First-principles data

Compound & Space group & Theory & Heat of formation [eV atom⁻¹] \\
\hline
GeMn₂Se₆Ta & P1̄ & r2SCAN+rVV10 & -0.68 \\
CrNa₄O₁₂OsW₂ & P1̄ & r2SCAN+U & -2.08 \\
CuMgGe3N5 & P2221 & DFT-r2SCAN & -0.18 \\
Cu2NiWS5 & P1 & r2SCAN+rVV10 & -0.45 \\
CMnN₂ & R3̄m & DFT-r2SCAN & -0.30 \\
CGaGeO₆ & Cmce & r2SCAN+rVV10 & -1.64 \\
LiTa12O12 & Im-3m & DFT-r2SCAN & -2.07 \\
zinc indium telluride ZnInTe & Cm & r2SCAN+rVV10 & -0.28 \\
scandium tin oxide Sc₂Sn₂O₅ & Pcca & r2SCAN+rVV10 & -2.74 \\
strontium gallium oxide Sr₃GaO₂ & Pnma & DFT-r2SCAN & -1.95 \\
CrSSe₃TiZn & Cmcm & r2SCAN+rVV10 & -1.09 \\
ZrSe4 & P4/mcc & r2SCAN+rVV10 & -0.91 \\